DFT results

crystal, case, method, remark, result
a-InGaO (In:Ga = 2:1), "In atom (bonded to 6 O; 3.81 Å from the defect) at interstitial H (charge -1; as a hydroxyl; nearest metals Ga at 2.5 Å, In at 2.6 Å, In at 2.7 Å, Ga at 2.8 Å and In at 3.5 Å)", HSE06 on r2SCAN geometries, "such values missed their lab check, which had only other elements; a learned potential made the glass; it may ionize in a larger cell; metals trap two of the electrons, and in HSE06 such forms are almost never as stable as charge +1", ¹¹⁵In quadrupolar coupling constant C_Q -210 MHz
a-InZnO (In:Zn = 1:3), "In atom (bonded to 6 O; 3.94 Å from the defect) at an O vacancy (charge +2; the missing O was bonded to 1 In and 4 Zn; nearest metals Zn at 2.0 Å, Zn at 2.1 Å, Zn at 2.3 Å, In at 2.4 Å and Zn at 3.0 Å)", HSE06 on r2SCAN geometries, "such values missed their lab check, which had only other elements; a learned potential made the glass; includes a lasting rearrangement of the glass", ¹¹⁵In quadrupolar coupling constant C_Q 106 MHz
a-InZnO (In:Zn = 1:2), "In atom (bonded to 6 O; 3.64 Å from the defect) at interstitial H (charge +1; as a hydroxyl; nearest metals Zn at 2.4 Å, Zn at 2.5 Å, Zn at 2.6 Å, Zn at 2.7 Å and In at 2.7 Å)", HSE06 on r2SCAN geometries, "such values missed their lab check, which had only other elements; a learned potential made the glass", ¹¹⁵In quadrupolar coupling constant C_Q 99 MHz
a-InZnO (In:Zn = 2:1), "In atom (bonded to 5 O; to 6 O without the defect; 2.59 Å from the defect) at an O vacancy holding two H (charge +2; as one H on metal and a hydroxyl; the missing O was bonded to 2 In and 2 Zn; nearest metals Zn at 2.2 Å, In at 2.2 Å, Zn at 2.3 Å, In at 2.6 Å and In at 2.9 Å)", HSE06 on r2SCAN geometries, "such values missed their lab check, which had only other elements; a learned potential made the glass; includes a lasting rearrangement of the glass; the sign means little, as η is near 1", ¹¹⁵In quadrupolar coupling constant C_Q -253 MHz
a-InZnO (In:Zn = 1:1), "In atom (bonded to 4 O at 2.06 to 2.11 Å), quenched sample no. 6, free of defects", r2SCAN with semicore states, "such values missed their lab check, which had only other elements; a learned potential made the glass", ¹¹⁵In quadrupolar coupling constant C_Q 393 MHz
a-InGaO (In:Ga = 3:1), "In atom (bonded to 5 O; 3.55 Å from the defect) at interstitial H (charge -1; as a hydroxyl; nearest metals In at 2.6 Å, In at 2.6 Å, In at 2.9 Å, In at 3.2 Å and In at 3.5 Å)", DFT-r2SCAN, "such values missed their lab check, which had only other elements; a learned potential made the glass; metals trap two of the electrons, and in HSE06 such forms are almost never as stable as charge +1; the sign means little, as η is near 1", ¹¹⁵In quadrupolar coupling constant C_Q 280 MHz; η (EFG) 0.96
a-InZnO (In:Zn = 5:1), "In atom (bonded to 6 O at 2.04 to 2.27 Å), quenched sample no. 4, free of defects", r2SCAN with semicore states, "such values missed their lab check, which had only other elements; a learned potential made the glass; the sign means little, as η is near 1", ¹¹⁵In quadrupolar coupling constant C_Q 204 MHz
amorphous 2:1:3 indium-gallium-zinc oxide, "In atom (bonded to 5 O; to 6 O without the defect; 2.47 Å from the defect) at an O vacancy (charge +2; the missing O was bonded to 3 In and 1 Ga; nearest metals In at 2.2 Å, In at 2.3 Å, In at 2.5 Å, Ga at 2.6 Å and Ga at 3.1 Å)", LAK on r2SCAN geometries, "such values missed their lab check, which had only other elements; a learned potential made the glass", ¹¹⁵In quadrupolar coupling constant C_Q 119 MHz
a-InGaO (In:Ga = 1:1), "In atom (bonded to 5 O; 3.96 Å from the defect) at interstitial H (charge -1; as H on metal; nearest metals Ga at 1.7 Å, In at 1.9 Å, Ga at 2.9 Å, Ga at 3.0 Å and In at 3.5 Å)", DFT-r2SCAN, "such values missed their lab check, which had only other elements; a learned potential made the glass; usually not the lowest form at this charge", ¹¹⁵In quadrupolar coupling constant C_Q 289 MHz; η (EFG) 0.72
amorphous In-Ga-Zn oxide (In:Ga:Zn = 5:1:6), "In atom (bonded to 5 O; 2.83 Å from the defect) at an O vacancy (charge +2; the missing O was bonded to 3 In and 1 Ga; nearest metals In at 2.4 Å, In at 2.5 Å, Ga at 2.6 Å, In at 2.8 Å and Zn at 3.4 Å)", DFT-r2SCAN, "such values missed their lab check, which had only other elements; a learned potential made the glass", ¹¹⁵In quadrupolar coupling constant C_Q 257 MHz; η (EFG) 0.17